Calculated properties

* amorphous Al2O3 surface with F at an areal density of 7.2 atoms/nm², C atom (bonded to 3 H and Ga; one of 2 alike) of intact adsorbed GaMe3, surface concentration Γ = 0.90 nm⁻²: r2SCAN on r2SCAN+rVV10 geometries (remark: one small patch, and a learned potential made the glass; the surface is metastable, as it has a lower form; at best metastable, as a reacted form is lower; a bond of the surface opens) initial-state Bader charge of C (no core hole) -0.40 e, q_Bader(C) with the core hole (hole charge included) -1.24 e, increase in the adsorbate's Bader electron population with the core hole (an overestimate of the charge transfer) 0.10, difference between the highest and lowest initial-state C 1s shifts of like atoms 0.26 eV
* bare m-HfO2(-111) surface, C atom (bonded to 4 F) of intact adsorbed CF4, surface concentration Γ = 0.76 nm⁻²: r2SCAN on r2SCAN+rVV10 geometries initial-state Bader charge of C (no core hole) 2.62 e
* bare TiN(100), C atom (bonded to 3 H and Si; one of 3 alike) of intact adsorbed SiMe3(NMe2), coverage 0.86 per nm²: r2SCAN on r2SCAN+rVV10 geometries initial-state Bader charge of C (no core hole) -0.78 e, difference between the highest and lowest initial-state C 1s shifts of like atoms 0.09 eV
* bare a-InGaZnO4, C atom (in C6H18N3Ti; bonded to 3 H and N; one of 6 alike) of reacted Ti(NMe2)4 (split into C6H18N3Ti (on O and Zn) and C2H6N (on Ga)), surface concentration Γ = 0.86 nm⁻²: r2SCAN on r2SCAN+rVV10 geometries (remark: one small patch, and a learned potential made the glass; other products may be lower) initial-state Bader charge of C (no core hole) 0.25 e, q_Bader(C) with the core hole (hole charge included) -0.81 e, increase in the adsorbate's Bader electron population with the core hole (an overestimate of the charge transfer) 0.15, difference between the highest and lowest initial-state C 1s shifts of like atoms 0.60 eV
* Si(100)-(2×1), with one F on each dimer atom, C atom (in C5H5N; bonded to H, C and N) of reacted pyridine (inserted into a surface Si-Si bond), coverage 0.85 per nm²: r2SCAN on r2SCAN+rVV10 geometries (remark: other products may be lower) initial-state Bader charge of C (no core hole) 0.28 e, q_Bader(C) with the core hole (hole charge included) -0.83 e, increase in the adsorbate's Bader electron population with the core hole (an overestimate of the charge transfer) 0.29
* amorphous SiO2 with 2.1 OSiMe3 and 2.1 OH per nm², surface C atom (bonded to 3 H, and to C of the adsorbate; 0.4 Å above the adsorbate-free surface's top heavy atom) beside reacted HCOOH (turned into C2H5O2 (with CH3 from the slab, on Si)), surface concentration Γ = 0.69 nm⁻²: r2SCAN on r2SCAN+rVV10 geometries (remark: one small patch, and a learned potential made the glass; the surface is metastable, as it has a lower form; other products may be lower) initial-state Bader charge of C (no core hole) -0.01 e, q_Bader(C) with the core hole (hole charge included) -1.11 e
* uncovered (110) face of tungsten, C atom (bonded to O and 2 C, and to W of the surface) of intact adsorbed acetone, surface concentration Γ = 0.88 nm⁻²: r2SCAN on r2SCAN+rVV10 geometries initial-state Bader charge of C (no core hole) 0.11 e, q_Bader(C) with the core hole (hole charge included) -0.69 e, increase in the adsorbate's Bader electron population with the core hole (an overestimate of the charge transfer) 0.69
* pristine CoSi2(111) terminated by a complete Si–Co–Si triple layer, C atom (bonded to 2 H, C and Al, and to Co of the surface) of intact adsorbed AlEt3, surface concentration Γ = 0.91 nm⁻²: r2SCAN on r2SCAN+rVV10 geometries (remark: at best metastable, as a reacted form is lower) initial-state Bader charge of C (no core hole) -0.41 e, q_Bader(C) with the core hole (hole charge included) -1.18 e, increase in the adsorbate's Bader electron population with the core hole (an overestimate of the charge transfer) 0.61
* (2×2)-O/Ru(0001) (0.25 ML, hcp hollow), C atom (bonded to 2 H, N and C) of intact adsorbed BuNH2, surface concentration Γ = 0.99 nm⁻²: r2SCAN on r2SCAN+rVV10 geometries initial-state Bader charge of C (no core hole) 0.31 e, q_Bader(C) with the core hole (hole charge included) -0.77 e, increase in the adsorbate's Bader electron population with the core hole (an overestimate of the charge transfer) 0.34
* pristine (001) facet of C54-type TiSi2, C atom (bonded to 3 H and Ga) of intact adsorbed GaMe3, surface concentration Γ = 0.64 nm⁻²: r2SCAN on r2SCAN+rVV10 geometries (remark: the thin slab distorts; the surface is metastable, as it has a lower form; at best metastable, as a reacted form is lower) initial-state Bader charge of C (no core hole) -0.41 e, q_Bader(C) with the core hole (hole charge included) -1.23 e, increase in the adsorbate's Bader electron population with the core hole (an overestimate of the charge transfer) 0.45
* gaseous trimethyl(trimethylphosphine)gold (AuMe3(PMe3)), C atom (bonded to 3 H and P; one of 3 alike), free gas-phase molecule: r2SCAN on r2SCAN+rVV10 geometries initial-state Bader charge of C (no core hole) -0.66 e, q_Bader(C) with the core hole (hole charge included) -1.35 e
* gaseous N-methylmethanimine (MeNCH2), C atom (bonded to 3 H and N), free gas-phase molecule: r2SCAN on r2SCAN+rVV10 geometries initial-state Bader charge of C (no core hole) 0.40 e, q_Bader(C) with the core hole (hole charge included) -0.75 e
* Ir(111) surface with a 1/4 ML (2×2) oxygen overlayer in fcc hollow sites, C atom (in CH3Zn; bonded to 3 H and Zn) of reacted ZnMe2 (split into CH3Zn (on Ir) and CH3 (on Ir)), surface concentration Γ = 0.98 nm⁻²: r2SCAN on r2SCAN+rVV10 geometries (remark: other products may be lower) initial-state Bader charge of C (no core hole) -0.31 e, q_Bader(C) with the core hole (hole charge included) -1.19 e, increase in the adsorbate's Bader electron population with the core hole (an overestimate of the charge transfer) 0.56
* gaseous tris(acetylacetonato)indium (In(acac)3), C atom (bonded to H and 2 C; one of 3 alike), isolated molecule: r2SCAN on r2SCAN+rVV10 geometries initial-state Bader charge of C (no core hole) 0.00 e, q_Bader(C) with the core hole (hole charge included) -1.26 e
* HfZrO4 [Pc], C on O's site next to C on O's site, polar orthorhombic phase, Hf and Zr in alternate (001) planes, charge -2, on the O site with 2 Hf at 2.12 to 2.24 Å and 2 Zr at 2.15 to 2.26 Å and the O site with 2 Zr at 2.03 to 2.16 Å and 1 Hf at 2.13 Å, atom: C with 1 C at 1.52 Å, 3 Zr at 2.16 to 2.74 Å and 1 Hf at 2.24 Å, part of the defect: r2SCAN ground-state partial charge on carbon from Bader analysis -1.33 e
* Si0.5Ge0.5(100)-2×1 with 1 ML of H (one on every dimer atom), C atom (in C4H9O; bonded to 2 H and 2 C; one of 2 alike) of reacted butanal (turned into C4H9O (with H from the slab, on Si)), surface concentration Γ = 0.82 nm⁻²: r2SCAN on r2SCAN+rVV10 geometries (remark: one random arrangement of the alloy; other products may be lower) initial-state Bader charge of C (no core hole) -0.02 e, q_Bader(C) with the core hole (hole charge included) -1.09 e, increase in the adsorbate's Bader electron population with the core hole (an overestimate of the charge transfer) 0.11, difference between the highest and lowest initial-state C 1s shifts of like atoms 0.11 eV